DFT results

formula	symmetry	theory	hole mass (harmonic mean over directions) [m_e]
Mo₄S₅Se₂Te	Pm	LDA	0.943